formula, space group, case, theory, remark, result, experiment
hcp Co, P63/mmc, "+1.6% biaxial strain in the (0001) plane, other dimensions held", MEAM (force field), -, total energy per atom referenced to zero strain 7.772 meV atom⁻¹; half-trace of the in-plane stress tensor (compression negative) 6.753 GPa, -
W5TaN6, Cm, -, r²SCAN, -, N(E) within ~0.4 eV of E_F 0.461 states/eV per atom, -
SnPSe3, C2/m, -, rev-vdW-DF2, -, mean radius of the first coordination shell around the selenium site 2.225 angstrom, -
Ti2SnPb3O9, Cmmm, -, MACE-MPA-0 (machine-learned potential), -, min. optical phonon freq. at Γ (imag. as negative) -168.3 1/cm, -
Ti2CaBaO6, Imm2, -, rigid-ion Morse (force field), doubtful, average volume per atom 12 A^3/atom, -
MnFe2CoGe2, P3m1, -, SevenNet-l3i5 (machine-learned potential), -, average volume per atom 12 A^3/atom, -
NbTaO5, P2/m, sheared by +0.75% between the [001] and [010] axes, HSE06@PBE, "doubtful: the cells may differ in a second way, such as a distortion that only some of them made, so their differences needn't come from the stated change", theoretical band gap 3.8 eV, -
HgBiO2, P63/mmc, -, r²SCAN, doubtful: it includes the strain energy of another functional's geometry, E_f -0.6 eV per atom, -
L11 CuNi, R-3m, -, PET-OMat-S (machine-learned potential), -, average volume per atom 11 A^3/atom, -
TiSiO4, F-43m, -, HSE06, -, theoretical direct band gap 5.756 eV, -
MnS, I-4m2, (001)-plane biaxial strain: -1.5%, PBE, -, largest single-site spin moment (m_max) 3.999 μB; total energy per atom referenced to zero strain 1.769 meV atom⁻¹; half-trace of the in-plane stress tensor (compression negative) -0.877 GPa, "unstrained MnS (α, Fm-3m): ordered moment 5 μB (for Mn, 4.2 K)"
VMo3S2Te6, Pmm2, (010)-plane biaxial strain: +1.5%, rev-vdW-DF2, -, average volume per atom 24 A^3/atom, -
MgCrB3O7, Cmme, -, PBE+U, -, magnetic moment 0.0 Bohr magnetons per atom, -
Sr2OCl2, Cmmm, lattice parameters set to Ba2OCl2 values, PBEsol, -, m_e* 0.40 m_0, -
WO3, P-42_1m, (001)-plane biaxial strain: -1.2%, BLYP, doubtful, m_h* (harmonic average over directions) 1.540 m_0, -
GeSi2C2Sn, Cm, -, r²SCAN, -, cell length a 11.43 angstrom; b-axis lattice constant 3.481 angstrom; unit-cell edge length c 5.037 angstrom; density 4.946 g/cm3; average nearest-neighbor distance 2.021 angstrom; conventional unit-cell parameter β 114.6 deg, -
α-SnO, -, -, rev-vdW-DF2, without LO-TO splitting, highest phonon wavenumber at q = 0 (without LO–TO splitting) 444 1/cm, -
TiHfSrBaO6, Pmmm, "(100) plane strained biaxially by +2%, remaining dimensions unchanged", PBEsol, -, average nearest-neighbor distance 2.183 angstrom; shortest Ba–neighbor distance in the first coordination shell 2.901 angstrom; longest Ba–neighbour distance in the first coordination sphere 2.902 angstrom, -
Ta2C, P-31m, -, LDA, -, theoretical band gap 0.0 eV, "Ta2C (hexagonal): band gap 0 eV (metallic, no gap)"
SnSiO4, Cmmm, "(001) plane strained biaxially by -3%, remaining dimensions unchanged", HSE06@PBE, -, theoretical direct band gap 4.912 eV, -
SrB2SnO6, R-3, lattice parameters set to CaB2SnO6 values, PBE, without LO-TO splitting, highest phonon wavenumber at q = 0 (without LO–TO splitting) 1249 1/cm, -
TiCu3Al8, C222, -, EAM (force field), doubtful: it relaxed to a cell whose proportions differ from the given one's by over 8%, min. optical phonon freq. at Γ (imag. as negative) -60.56 1/cm, -
GeSi7, C2/m, (010)-plane biaxial strain: -0.75%, PBEsol, -, theoretical direct band gap 0.511 eV, -
Ti2CoCu, P4/mmm, -, r²SCAN, -, magnetic moment 0.0 Bohr magnetons per atom, -